DFT results

A (100) slab of Ti2Pt2In (space group P4/mbm, tetragonal) (film thickness 7.4 Å) was studied in GGA-PBEsol, where its work function equals 4.2 eV. Within HSE06 hybrid DFT, a Mn dopant on an Ir site in Y2IrSi2 (space group C2/m, monoclinic) (substituted fraction x = 1/6) is found to have a density of states within about 0.4 eV of the Fermi level of 0.466 states/eV per atom.